Computed values

| Formula | Symmetry | System | Functional | Result |
|---|---|---|---|---|
| Li₃NbO₈ | No. 121 | - | MACE-MPA-0 (machine-learned potential) | frequency of the lowest Γ-point optical mode (negative values denote imaginary frequencies) -26.44 cm-1 |
| Hf2W2N3 | Imm2 | -3% biaxial strain in the (010) plane | DFT (LDA) | DOS near E_F (about ±0.2 eV) 0.439 states/eV per atom |